Relaxed structures from a DFT study of H2 adsorbed on Al-terminated RuAl(100) precovered with 5.6 Cl per nm²

They can include metastable forms and reference structures, such as a clean host or a free molecule. Learned potentials proposed many of the starting structures, and made any amorphous part.

A slab (Al48Cl6H2Ru36), relaxed in rev-vdW-DF2 with the first 48 atoms held:
92
Lattice="10.7907 0 0 -4.1503 9.9606 0 0 0 27.5" pbc="T T F"
Al 0 0 6
Al 4.15 0.83 6
Al 8.3 1.66 6
Al 1.66 2.49 6
Al 5.81 3.32 6
Al -0.83 4.15 6
Al 3.32 4.98 6
Al 7.471 5.81 6
Al 0.83 6.64 6
Al 4.98 7.471 6
Al -1.66 8.3 6
Al 2.49 9.131 6
Ru 2.075 0.415 7.496
Ru 6.225 1.245 7.496
Ru -0.415 2.075 7.496
Ru 3.735 2.905 7.496
Ru 7.886 3.735 7.496
Ru 1.245 4.565 7.496
Ru 5.395 5.395 7.496
Ru -1.245 6.225 7.496
Ru 2.905 7.056 7.496
Ru 7.055 7.886 7.496
Ru 0.415 8.716 7.496
Ru 4.565 9.546 7.496
Al 0 0 8.993
Al 4.15 0.83 8.993
Al 8.3 1.66 8.993
Al 1.66 2.49 8.993
Al 5.81 3.32 8.993
Al -0.83 4.15 8.993
Al 3.32 4.98 8.993
Al 7.471 5.81 8.993
Al 0.83 6.64 8.993
Al 4.98 7.471 8.993
Al -1.66 8.3 8.993
Al 2.49 9.131 8.993
Ru 2.075 0.415 10.489
Ru 6.225 1.245 10.489
Ru -0.415 2.075 10.489
Ru 3.735 2.905 10.489
Ru 7.886 3.735 10.489
Ru 1.245 4.565 10.489
Ru 5.395 5.395 10.489
Ru -1.245 6.225 10.489
Ru 2.905 7.056 10.489
Ru 7.055 7.886 10.489
Ru 0.415 8.716 10.489
Ru 4.565 9.546 10.489
Al 0.008 0.005 11.998
Al 4.151 0.815 11.99
Al 8.303 1.661 11.986
Al 1.685 2.473 11.979
Al 5.839 3.316 11.992
Al -0.858 4.163 11.971
Al 3.324 4.985 11.98
Al 7.448 5.811 11.992
Al 0.834 6.66 11.963
Al 4.995 7.444 11.981
Al -1.673 8.328 12.003
Al 2.465 9.124 11.997
Ru -0.384 2.127 13.493
Ru 3.785 2.902 13.475
Ru 7.902 3.706 13.534
Ru 1.21 4.56 13.456
Ru -1.254 6.247 13.492
Ru 2.907 7.037 13.537
Ru 0.397 8.72 13.531
Ru 4.54 9.53 13.467
Ru 2.05 0.435 13.602
Ru 6.255 1.234 13.574
Ru 5.369 5.348 13.575
Ru 7.061 7.918 13.564
Al 4.156 0.834 14.836
Al 7.475 5.799 14.787
Al 0.817 6.638 14.778
Al 4.983 7.461 14.79
Al 10.725 0.057 14.92
Al 8.378 1.622 14.906
Al 1.721 2.557 14.889
Al 3.256 4.917 14.901
Al 5.868 3.297 15.007
Al -0.857 4.197 14.966
Al -1.662 8.31 15.01
Al 2.466 9.101 14.983
Cl 2.491 3.736 16.838
Cl 9.639 0.808 16.852
H 3.915 0.557 16.972
H 4.367 1.186 16.971
Cl -0.985 4.503 17.108
Cl 2.438 8.811 17.14
Cl 6.053 3.239 17.172
Cl -1.752 8.334 17.183

A slab (Al48Cl6H2Ru36), relaxed in rev-vdW-DF2 with the first 48 atoms held:
92
Lattice="10.7907 0 0 -4.1503 9.9606 0 0 0 27.5" pbc="T T F"
Al 0 0 6
Al 4.15 0.83 6
Al 8.3 1.66 6
Al 1.66 2.49 6
Al 5.81 3.32 6
Al -0.83 4.15 6
Al 3.32 4.98 6
Al 7.471 5.81 6
Al 0.83 6.64 6
Al 4.98 7.471 6
Al -1.66 8.3 6
Al 2.49 9.131 6
Ru 2.075 0.415 7.496
Ru 6.225 1.245 7.496
Ru -0.415 2.075 7.496
Ru 3.735 2.905 7.496
Ru 7.886 3.735 7.496
Ru 1.245 4.565 7.496
Ru 5.395 5.395 7.496
Ru -1.245 6.225 7.496
Ru 2.905 7.056 7.496
Ru 7.055 7.886 7.496
Ru 0.415 8.716 7.496
Ru 4.565 9.546 7.496
Al 0 0 8.993
Al 4.15 0.83 8.993
Al 8.3 1.66 8.993
Al 1.66 2.49 8.993
Al 5.81 3.32 8.993
Al -0.83 4.15 8.993
Al 3.32 4.98 8.993
Al 7.471 5.81 8.993
Al 0.83 6.64 8.993
Al 4.98 7.471 8.993
Al -1.66 8.3 8.993
Al 2.49 9.131 8.993
Ru 2.075 0.415 10.489
Ru 6.225 1.245 10.489
Ru -0.415 2.075 10.489
Ru 3.735 2.905 10.489
Ru 7.886 3.735 10.489
Ru 1.245 4.565 10.489
Ru 5.395 5.395 10.489
Ru -1.245 6.225 10.489
Ru 2.905 7.056 10.489
Ru 7.055 7.886 10.489
Ru 0.415 8.716 10.489
Ru 4.565 9.546 10.489
Al -0.009 0.029 11.984
Al 4.143 0.816 11.97
Al 8.316 1.659 11.994
Al 1.66 2.476 11.985
Al 5.839 3.304 11.975
Al -0.856 4.149 11.984
Al 3.297 4.992 11.976
Al 7.46 5.809 11.981
Al 0.83 6.66 11.982
Al 4.975 7.467 11.996
Al -1.636 8.313 11.996
Al 2.502 9.109 12.003
Ru 6.224 1.222 13.511
Ru 3.776 2.908 13.466
Ru 7.877 3.769 13.531
Ru 1.2 4.564 13.466
Ru 5.36 5.346 13.493
Ru -1.283 6.228 13.546
Ru 7.082 7.901 13.469
Ru 0.43 8.727 13.53
Ru 2.08 0.426 13.563
Ru -0.394 2.124 13.576
Ru 2.936 7.033 13.591
Ru 4.561 9.514 13.56
Al -0.004 0.012 14.79
Al 4.16 0.839 14.835
Al 8.29 1.671 14.786
Al 0.817 6.642 14.777
Al 1.724 2.55 14.897
Al 3.257 4.911 14.894
Al 7.385 5.849 14.904
Al 5.045 7.42 14.921
Al 5.849 3.284 14.964
Al -0.878 4.181 15.011
Al -1.631 8.308 14.983
Al 2.492 9.114 15.011
Cl 2.497 3.73 16.84
H 3.923 0.562 16.913
H 4.379 1.192 16.914
Cl 6.103 6.686 16.852
Cl 6.061 3.086 17.121
Cl -1.03 4.297 17.165
Cl -1.558 8.354 17.158
Cl 2.607 9.048 17.176

A slab (Al48Cl6H2Ru36), relaxed in rev-vdW-DF2 with the first 48 atoms held:
92
Lattice="10.7907 0 0 -4.1503 9.9606 0 0 0 27.5" pbc="T T F"
Al 0 0 6
Al 4.15 0.83 6
Al 8.3 1.66 6
Al 1.66 2.49 6
Al 5.81 3.32 6
Al -0.83 4.15 6
Al 3.32 4.98 6
Al 7.471 5.81 6
Al 0.83 6.64 6
Al 4.98 7.471 6
Al -1.66 8.3 6
Al 2.49 9.131 6
Ru 2.075 0.415 7.496
Ru 6.225 1.245 7.496
Ru -0.415 2.075 7.496
Ru 3.735 2.905 7.496
Ru 7.886 3.735 7.496
Ru 1.245 4.565 7.496
Ru 5.395 5.395 7.496
Ru -1.245 6.225 7.496
Ru 2.905 7.056 7.496
Ru 7.055 7.886 7.496
Ru 0.415 8.716 7.496
Ru 4.565 9.546 7.496
Al 0 0 8.993
Al 4.15 0.83 8.993
Al 8.3 1.66 8.993
Al 1.66 2.49 8.993
Al 5.81 3.32 8.993
Al -0.83 4.15 8.993
Al 3.32 4.98 8.993
Al 7.471 5.81 8.993
Al 0.83 6.64 8.993
Al 4.98 7.471 8.993
Al -1.66 8.3 8.993
Al 2.49 9.131 8.993
Ru 2.075 0.415 10.489
Ru 6.225 1.245 10.489
Ru -0.415 2.075 10.489
Ru 3.735 2.905 10.489
Ru 7.886 3.735 10.489
Ru 1.245 4.565 10.489
Ru 5.395 5.395 10.489
Ru -1.245 6.225 10.489
Ru 2.905 7.056 10.489
Ru 7.055 7.886 10.489
Ru 0.415 8.716 10.489
Ru 4.565 9.546 10.489
Al -0.001 0.008 11.999
Al 4.139 0.841 11.981
Al 8.31 1.658 11.968
Al 1.647 2.502 12.016
Al 5.78 3.32 12.003
Al -0.819 4.14 12.002
Al 3.327 4.961 11.988
Al 7.472 5.805 11.979
Al 0.857 6.627 11.976
Al 5.014 7.455 11.975
Al -1.673 8.327 11.971
Al 2.467 9.139 11.969
Ru 3.72 2.891 13.535
Ru 7.858 3.724 13.462
Ru -1.209 6.267 13.485
Ru 2.961 7.063 13.471
Ru 7.095 7.862 13.5
Ru 0.381 8.71 13.47
Ru 4.53 9.526 13.469
Ru 2.044 0.423 13.563
Ru 6.218 1.234 13.559
Ru -0.408 2.076 13.595
Ru 1.218 4.584 13.593
Ru 5.434 5.408 13.605
Al 4.133 0.813 14.835
Al 8.295 1.657 14.773
Al 3.325 4.973 14.787
Al -0.891 4.185 14.916
Al 7.57 5.771 14.893
Al 0.899 6.711 14.885
Al 5.048 7.519 14.908
Al 2.431 9.081 14.875
Al 6.589 9.894 14.899
Al 1.657 2.502 15.033
Al 5.784 3.308 14.989
Al -1.664 8.325 14.975
Cl 1.836 7.903 16.847
H 3.98 0.445 16.911
H 4.404 1.099 16.9
Cl -1.939 4.897 16.854
Cl 5.623 8.711 16.856
Cl -1.672 8.407 17.149
Cl 1.579 2.574 17.202
Cl 5.712 3.272 17.17

A slab (Al48Cl6H2Ru36), relaxed in rev-vdW-DF2 with the first 48 atoms held:
92
Lattice="10.7907 0 0 -4.1503 9.9606 0 0 0 27.5" pbc="T T F"
Al 0 0 6
Al 4.15 0.83 6
Al 8.3 1.66 6
Al 1.66 2.49 6
Al 5.81 3.32 6
Al -0.83 4.15 6
Al 3.32 4.98 6
Al 7.471 5.81 6
Al 0.83 6.64 6
Al 4.98 7.471 6
Al -1.66 8.3 6
Al 2.49 9.131 6
Ru 2.075 0.415 7.496
Ru 6.225 1.245 7.496
Ru -0.415 2.075 7.496
Ru 3.735 2.905 7.496
Ru 7.886 3.735 7.496
Ru 1.245 4.565 7.496
Ru 5.395 5.395 7.496
Ru -1.245 6.225 7.496
Ru 2.905 7.056 7.496
Ru 7.055 7.886 7.496
Ru 0.415 8.716 7.496
Ru 4.565 9.546 7.496
Al 0 0 8.993
Al 4.15 0.83 8.993
Al 8.3 1.66 8.993
Al 1.66 2.49 8.993
Al 5.81 3.32 8.993
Al -0.83 4.15 8.993
Al 3.32 4.98 8.993
Al 7.471 5.81 8.993
Al 0.83 6.64 8.993
Al 4.98 7.471 8.993
Al -1.66 8.3 8.993
Al 2.49 9.131 8.993
Ru 2.075 0.415 10.489
Ru 6.225 1.245 10.489
Ru -0.415 2.075 10.489
Ru 3.735 2.905 10.489
Ru 7.886 3.735 10.489
Ru 1.245 4.565 10.489
Ru 5.395 5.395 10.489
Ru -1.245 6.225 10.489
Ru 2.905 7.056 10.489
Ru 7.055 7.886 10.489
Ru 0.415 8.716 10.489
Ru 4.565 9.546 10.489
Al 4.148 0.828 11.993
Al 8.304 1.64 11.978
Al 1.678 2.488 11.989
Al 5.794 3.316 11.989
Al -0.839 4.168 11.975
Al 3.326 4.975 11.982
Al 7.462 5.82 11.995
Al 0.849 6.642 11.964
Al 5.009 7.44 11.991
Al -1.69 8.338 12.001
Al 2.464 9.14 11.969
Al -4.133 9.951 12
Ru -0.4 2.117 13.487
Ru 3.738 2.897 13.525
Ru 7.87 3.691 13.489
Ru 1.218 4.549 13.535
Ru -1.247 6.27 13.461
Ru 2.935 7.059 13.502
Ru 0.379 8.714 13.531
Ru 4.571 9.5 13.46
Ru 2.044 0.439 13.582
Ru 6.249 1.271 13.563
Ru 5.434 5.379 13.555
Ru 7.047 7.882 13.613
Al 4.149 0.835 14.847
Al 3.326 4.971 14.789
Al 0.843 6.641 14.764
Al 2.482 9.129 14.761
Al 10.724 0.049 14.91
Al 8.366 1.601 14.89
Al -0.889 4.201 14.887
Al 7.548 5.758 14.906
Al 1.677 2.516 15.002
Al 5.791 3.321 15.005
Al 4.988 7.426 15.01
Al -1.691 8.335 15.011
Cl 9.452 0.884 16.838
Cl -1.928 4.894 16.835
H 3.934 0.51 16.917
H 4.367 1.157 16.921
Cl 1.714 2.825 17.152
Cl 5.754 3.253 17.176
Cl 4.755 7.237 17.16
Cl -1.679 8.416 17.188

A slab (Al48Cl6H2Ru36), relaxed in rev-vdW-DF2 with the first 48 atoms held:
92
Lattice="10.7907 0 0 -4.1503 9.9606 0 0 0 27.5" pbc="T T F"
Al 0 0 6
Al 4.15 0.83 6
Al 8.3 1.66 6
Al 1.66 2.49 6
Al 5.81 3.32 6
Al -0.83 4.15 6
Al 3.32 4.98 6
Al 7.471 5.81 6
Al 0.83 6.64 6
Al 4.98 7.471 6
Al -1.66 8.3 6
Al 2.49 9.131 6
Ru 2.075 0.415 7.496
Ru 6.225 1.245 7.496
Ru -0.415 2.075 7.496
Ru 3.735 2.905 7.496
Ru 7.886 3.735 7.496
Ru 1.245 4.565 7.496
Ru 5.395 5.395 7.496
Ru -1.245 6.225 7.496
Ru 2.905 7.056 7.496
Ru 7.055 7.886 7.496
Ru 0.415 8.716 7.496
Ru 4.565 9.546 7.496
Al 0 0 8.993
Al 4.15 0.83 8.993
Al 8.3 1.66 8.993
Al 1.66 2.49 8.993
Al 5.81 3.32 8.993
Al -0.83 4.15 8.993
Al 3.32 4.98 8.993
Al 7.471 5.81 8.993
Al 0.83 6.64 8.993
Al 4.98 7.471 8.993
Al -1.66 8.3 8.993
Al 2.49 9.131 8.993
Ru 2.075 0.415 10.489
Ru 6.225 1.245 10.489
Ru -0.415 2.075 10.489
Ru 3.735 2.905 10.489
Ru 7.886 3.735 10.489
Ru 1.245 4.565 10.489
Ru 5.395 5.395 10.489
Ru -1.245 6.225 10.489
Ru 2.905 7.056 10.489
Ru 7.055 7.886 10.489
Ru 0.415 8.716 10.489
Ru 4.565 9.546 10.489
Al 10.766 0.004 11.988
Al 4.166 0.854 11.967
Al 8.281 1.636 11.982
Al 1.671 2.509 11.994
Al 5.8 3.305 12.007
Al -0.828 4.177 11.989
Al 3.305 4.953 11.982
Al 7.479 5.824 11.984
Al 0.843 6.619 11.988
Al 5.004 7.483 11.989
Al -1.678 8.274 11.97
Al 2.503 9.148 11.994
Ru 2.085 0.384 13.461
Ru -0.43 2.113 13.463
Ru 7.882 3.735 13.512
Ru 5.396 5.392 13.512
Ru -1.209 6.239 13.533
Ru 2.946 7.056 13.463
Ru 7.054 7.924 13.534
Ru 0.383 8.712 13.461
Ru 6.217 1.23 13.565
Ru 3.724 2.892 13.565
Ru 1.214 4.561 13.615
Ru 4.573 9.515 13.615
Al 4.135 0.808 14.819
Al 8.302 1.662 14.793
Al 3.321 4.983 14.793
Al 7.485 5.832 14.784
Al 0.041 0.08 14.907
Al 1.625 2.425 14.9
Al 0.888 6.709 14.907
Al 2.443 9.073 14.9
Al 5.812 3.323 14.989
Al -0.872 4.185 15.01
Al 5.028 7.445 15.01
Al -1.679 8.272 14.972
Cl 0.833 1.302 16.836
Cl 1.711 7.909 16.836
H 3.882 0.427 17.004
H 4.31 1.07 17.005
Cl -1.764 8.144 17.133
Cl 5.807 3.316 17.164
Cl -1.101 4.288 17.159
Cl 5.212 7.274 17.159

A slab (Al48Cl6H2Ru36), relaxed in rev-vdW-DF2 with the first 48 atoms held:
92
Lattice="10.7907 0 0 -4.1503 9.9606 0 0 0 27.5" pbc="T T F"
Al 0 0 6
Al 4.15 0.83 6
Al 8.3 1.66 6
Al 1.66 2.49 6
Al 5.81 3.32 6
Al -0.83 4.15 6
Al 3.32 4.98 6
Al 7.471 5.81 6
Al 0.83 6.64 6
Al 4.98 7.471 6
Al -1.66 8.3 6
Al 2.49 9.131 6
Ru 2.075 0.415 7.496
Ru 6.225 1.245 7.496
Ru -0.415 2.075 7.496
Ru 3.735 2.905 7.496
Ru 7.886 3.735 7.496
Ru 1.245 4.565 7.496
Ru 5.395 5.395 7.496
Ru -1.245 6.225 7.496
Ru 2.905 7.056 7.496
Ru 7.055 7.886 7.496
Ru 0.415 8.716 7.496
Ru 4.565 9.546 7.496
Al 0 0 8.993
Al 4.15 0.83 8.993
Al 8.3 1.66 8.993
Al 1.66 2.49 8.993
Al 5.81 3.32 8.993
Al -0.83 4.15 8.993
Al 3.32 4.98 8.993
Al 7.471 5.81 8.993
Al 0.83 6.64 8.993
Al 4.98 7.471 8.993
Al -1.66 8.3 8.993
Al 2.49 9.131 8.993
Ru 2.075 0.415 10.489
Ru 6.225 1.245 10.489
Ru -0.415 2.075 10.489
Ru 3.735 2.905 10.489
Ru 7.886 3.735 10.489
Ru 1.245 4.565 10.489
Ru 5.395 5.395 10.489
Ru -1.245 6.225 10.489
Ru 2.905 7.056 10.489
Ru 7.055 7.886 10.489
Ru 0.415 8.716 10.489
Ru 4.565 9.546 10.489
Al 4.136 0.841 11.976
Al 8.283 1.681 11.979
Al 1.666 2.499 11.977
Al 5.797 3.328 12.007
Al -0.818 4.159 11.972
Al 3.356 4.942 12.002
Al 7.443 5.848 12.013
Al 0.808 6.626 11.957
Al 5.009 7.461 12.011
Al -1.672 8.29 11.991
Al 2.514 9.12 11.966
Al 6.64 9.951 11.978
Ru 2.05 0.409 13.471
Ru 6.199 1.193 13.506
Ru -0.447 2.06 13.531
Ru 7.879 3.779 13.479
Ru 1.275 4.564 13.51
Ru 2.912 7.011 13.46
Ru 0.453 8.718 13.471
Ru 4.583 9.59 13.488
Ru 3.768 2.875 13.595
Ru 5.398 5.394 13.629
Ru -1.278 6.25 13.552
Ru 7.05 7.921 13.615
Al 1.653 2.474 14.786
Al -0.822 4.159 14.766
Al 0.828 6.636 14.753
Al 4.099 0.763 14.911
Al 8.229 1.71 14.892
Al 5.878 3.269 14.928
Al 4.918 7.523 14.91
Al -1.613 8.363 14.915
Al 2.563 9.069 14.871
Al -0.004 0.028 15.006
Al 3.331 4.94 15.017
Al 7.457 5.856 15.04
Cl 3.606 8.356 16.84
Cl 7.059 2.383 16.858
Cl -0.682 9.533 16.859
Cl -0.027 0.425 17.144
Cl 3.14 4.743 17.174
Cl 7.616 5.991 17.199
H -2.663 8.425 19.467
H -2.2 8.412 20.058

A slab (Al48Cl6H2Ru36), relaxed in rev-vdW-DF2 with the first 48 atoms held:
92
Lattice="10.7907 0 0 -4.1503 9.9606 0 0 0 27.5" pbc="T T F"
Al 0 0 6
Al 4.15 0.83 6
Al 8.3 1.66 6
Al 1.66 2.49 6
Al 5.81 3.32 6
Al -0.83 4.15 6
Al 3.32 4.98 6
Al 7.47 5.81 6
Al 0.83 6.64 6
Al 4.98 7.47 6
Al -1.66 8.3 6
Al 2.49 9.131 6
Ru 2.075 0.415 7.496
Ru 6.225 1.245 7.496
Ru -0.415 2.075 7.496
Ru 3.735 2.905 7.496
Ru 7.886 3.735 7.496
Ru 1.245 4.565 7.496
Ru 5.395 5.395 7.496
Ru -1.245 6.225 7.496
Ru 2.905 7.056 7.496
Ru 7.056 7.886 7.496
Ru 0.415 8.716 7.496
Ru 4.565 9.546 7.496
Al 0 0 8.993
Al 4.15 0.83 8.993
Al 8.3 1.66 8.993
Al 1.66 2.49 8.993
Al 5.81 3.32 8.993
Al -0.83 4.15 8.993
Al 3.32 4.98 8.993
Al 7.47 5.81 8.993
Al 0.83 6.64 8.993
Al 4.98 7.47 8.993
Al -1.66 8.3 8.993
Al 2.49 9.131 8.993
Ru 2.075 0.415 10.489
Ru 6.225 1.245 10.489
Ru -0.415 2.075 10.489
Ru 3.735 2.905 10.489
Ru 7.886 3.735 10.489
Ru 1.245 4.565 10.489
Ru 5.395 5.395 10.489
Ru -1.245 6.225 10.489
Ru 2.905 7.056 10.489
Ru 7.056 7.886 10.489
Ru 0.415 8.716 10.489
Ru 4.565 9.546 10.489
Al 4.136 0.841 11.976
Al 8.283 1.681 11.979
Al 1.666 2.499 11.977
Al 5.797 3.328 12.007
Al -0.817 4.159 11.972
Al 3.356 4.942 12.002
Al 7.443 5.849 12.013
Al 0.808 6.626 11.957
Al 5.009 7.461 12.011
Al -1.672 8.29 11.991
Al 2.514 9.12 11.967
Al 6.64 9.951 11.978
Ru 2.05 0.409 13.471
Ru 6.199 1.193 13.506
Ru -0.447 2.06 13.531
Ru 7.879 3.78 13.479
Ru 1.275 4.564 13.51
Ru 2.912 7.011 13.46
Ru 0.453 8.718 13.471
Ru 4.583 9.59 13.488
Ru 3.768 2.875 13.595
Ru 5.398 5.395 13.629
Ru -1.278 6.25 13.552
Ru 7.05 7.921 13.615
Al 1.653 2.474 14.786
Al -0.822 4.159 14.766
Al 0.828 6.636 14.752
Al 4.098 0.763 14.911
Al 8.229 1.71 14.892
Al 5.878 3.27 14.929
Al 4.918 7.523 14.91
Al -1.613 8.362 14.915
Al 2.563 9.069 14.871
Al -0.004 0.029 15.005
Al 3.331 4.94 15.017
Al 7.457 5.857 15.04
Cl 3.606 8.357 16.84
Cl 7.06 2.384 16.858
Cl -0.684 9.53 16.859
Cl -0.027 0.429 17.143
Cl 3.141 4.743 17.174
Cl 7.617 5.994 17.199
H -2.737 8.518 19.5
H -2.315 8.39 20.108

A slab (Al48Cl6Ru36), relaxed in rev-vdW-DF2 with the first 48 atoms held:
90
Lattice="10.7907 0 0 -4.1503 9.9606 0 0 0 27.5" pbc="T T F"
Al 0 0 6
Al 4.15 0.83 6
Al 8.3 1.66 6
Al 1.66 2.49 6
Al 5.81 3.32 6
Al -0.83 4.15 6
Al 3.32 4.98 6
Al 7.471 5.81 6
Al 0.83 6.64 6
Al 4.98 7.471 6
Al -1.66 8.3 6
Al 2.49 9.131 6
Ru 2.075 0.415 7.496
Ru 6.225 1.245 7.496
Ru -0.415 2.075 7.496
Ru 3.735 2.905 7.496
Ru 7.886 3.735 7.496
Ru 1.245 4.565 7.496
Ru 5.395 5.395 7.496
Ru -1.245 6.225 7.496
Ru 2.905 7.056 7.496
Ru 7.055 7.886 7.496
Ru 0.415 8.716 7.496
Ru 4.565 9.546 7.496
Al 0 0 8.993
Al 4.15 0.83 8.993
Al 8.3 1.66 8.993
Al 1.66 2.49 8.993
Al 5.81 3.32 8.993
Al -0.83 4.15 8.993
Al 3.32 4.98 8.993
Al 7.471 5.81 8.993
Al 0.83 6.64 8.993
Al 4.98 7.471 8.993
Al -1.66 8.3 8.993
Al 2.49 9.131 8.993
Ru 2.075 0.415 10.489
Ru 6.225 1.245 10.489
Ru -0.415 2.075 10.489
Ru 3.735 2.905 10.489
Ru 7.886 3.735 10.489
Ru 1.245 4.565 10.489
Ru 5.395 5.395 10.489
Ru -1.245 6.225 10.489
Ru 2.905 7.056 10.489
Ru 7.055 7.886 10.489
Ru 0.415 8.716 10.489
Ru 4.565 9.546 10.489
Al 0.004 0.004 11.999
Al 4.149 0.817 11.981
Al 8.31 1.662 11.985
Al 1.682 2.474 11.977
Al 5.84 3.32 11.989
Al -0.859 4.163 11.974
Al 3.324 4.992 11.982
Al 7.448 5.811 11.994
Al 0.836 6.654 11.962
Al 4.994 7.443 11.985
Al -1.677 8.326 12
Al 2.469 9.121 11.993
Ru -0.381 2.127 13.5
Ru 3.781 2.909 13.467
Ru 7.9 3.705 13.538
Ru 1.211 4.557 13.458
Ru -1.254 6.249 13.495
Ru 2.906 7.041 13.548
Ru 0.398 8.711 13.516
Ru 4.537 9.53 13.474
Ru 2.045 0.435 13.596
Ru 6.263 1.236 13.556
Ru 5.37 5.345 13.583
Ru 7.063 7.919 13.569
Al 4.162 0.832 14.78
Al 7.477 5.798 14.791
Al 0.816 6.634 14.782
Al 4.986 7.46 14.793
Al 10.72 0.055 14.926
Al 8.381 1.624 14.913
Al 1.724 2.556 14.898
Al 3.254 4.922 14.907
Al 5.863 3.287 15.014
Al -0.858 4.197 14.969
Al -1.657 8.316 15.017
Al 2.457 9.109 14.988
Cl 2.495 3.733 16.837
Cl 9.631 0.805 16.856
Cl -0.992 4.514 17.109
Cl 2.347 8.901 17.142
Cl 6.037 3.148 17.166
Cl -1.728 8.387 17.178
